First-principles data

Within PBE, SnCd6Sb [P4/mmm, No. 123] is found to have a density of states within about 0.4 eV of the Fermi energy of 0.381 states/eV per atom, a c11 of 56.99 GPa, a c12 of 32.62 GPa, a c13 of 46.59 GPa, a c33 of 64.35 GPa and a c44 of -2.99 GPa.
Within HSE06, the (10-10) surface plane of wurtzite magnesium monoxide (11.4 Å thin film) is found to have a calculated minimum direct energy gap of 4.500 eV. Experimentally, bulk MgO (rock salt, Fm-3m) has a band gap of 7.7 eV.
ordered GeS0.5Se0.5 [Pmn2_1, No. 31] was studied in rev-vdW-DF2, where its Hill shear modulus equals 20.90 GPa, its isotropic Young's modulus in the Voigt–Reuss–Hill (VRH) scheme equals 50.74 GPa and its Poisson's ratio (Hill) equals 0.214.
Within PBE, AlSc5N6 [P31m, No. 157] is found to have a calculated band gap of 0.7 eV.